Calculated properties

[r2SCAN+rVV10] amorphous Si2N2O, reaction Si-N + H2 → Si-H + H-N of one molecule with one Si-N bond, at one 1.73 Å bond picked as typical, with the attacked Si bonded to 1 O and 3 N, and the leaving N to 3 Si at angles of 86° and 119° to the bond (remark: not checked against measurements; a learned potential made the glass): ΔE(free molecule + empty glass → pre-reaction complex) = 0.90 eV
[DFT-PBEsol] ferroelectric orthorhombic hafnia, helium diffusing interstitially, path: the lowest for long-range travel along one line, charge 0 (remark: a rival form or path lies close; not checked against measurements): lowest eigenvalue of the saddle-point elastic dipole tensor relative to the orientation-averaged ground state (positive for lattice expansion) = -2.5 eV, middle eigenvalue of ΔP = P_saddle − ⟨P_ground state⟩, with ⟨ ⟩ the average over orientations (positive for lattice expansion) = 4.8 eV, largest principal value of the saddle-point elastic dipole tensor relative to the orientationally averaged ground-state dipole tensor (positive for lattice expansion) = 13.9 eV
[transition-state theory on rev-vdW-DF2//r2SCAN+rVV10 (no better than guessing on published processes)] bare Ru(0001) versus amorphous SiO2 with 4.1 OH per nm², initial uptake of tricarbonyl(1,3-cyclohexadiene)ruthenium after the inhibitor 3-hexyne (100 Pa; a layer with a one-molecule gap in each cell wherever it stays), precursor at 10 Pa (remark: this method missed its lab check on sticking probabilities; first steps on ideal surfaces, not a film's selectivity; one patch of a glass that a learned potential made; the limits are for a further step that takes 1 s or no time; the slab has a lower form; this approach missed its lab check on selectivity; uptake on Ru(0001) is rough; uptake on SiO2 may be too low): lower bound on the orders of magnitude by which uptake is faster on Ru(0001) than on SiO2 at 150 °C = -5.3, lower bound on the orders of magnitude by which uptake is faster on Ru(0001) than on SiO2 at 250 °C = -4.6, lower bound on the orders of magnitude by which uptake is faster on Ru(0001) than on SiO2 at 350 °C = -4.2, log10(uptake rate on Ru(0001) / uptake rate on SiO2) at 150 °C, upper limit = 4.1, log10(uptake rate on Ru(0001) / uptake rate on SiO2) at 250 °C, upper limit = 4.8, log10(uptake rate on Ru(0001) / uptake rate on SiO2) at 350 °C, upper limit = 3.5
[transition-state theory on r2SCAN+rVV10] bare (110) face of molybdenum, reaction MoOCl4 → MoOCl3* + Cl* at a full inhibitor layer of trimethoxy(propyl)silane (bound by Si(nPr)(OMe)3 → SiC5H13O2* + CH2O* + ½ H2; 2.0 per nm²), 1.54 nm² cell, gas at 10 Pa (remark: not checked against measurements; an unconfirmed saddle; the inhibitors move aside, over an unknown barrier; with estimated vibrations): Arrhenius E_a of the reaction from the adsorbed state at 400 °C = 0.24 eV, log10 of the forward prefactor in s⁻¹ at 400 °C, with the adsorbed state as the initial state = 13.2, decadic logarithm of the rate coefficient in s⁻¹ for reaction out of the adsorbed state at 400 °C = 11.4, log10 of the rate constant of the reverse reaction in s⁻¹ at 400 °C = 11.1, log10 of the forward turnover frequency in s⁻¹ at 400 °C, neglecting the reverse reaction = 4.1